Calculated properties

W impurity in a Σ3 [1-10](112) symmetric tilt boundary of FCC Cu, solute concentration per unit boundary area: 1.6 nm⁻²; DFT (r2SCAN) (remark: this method missed its lab check); E_seg at the most stable site (reference: most stable site in bulk Cu, negative = bound) -0.21 eV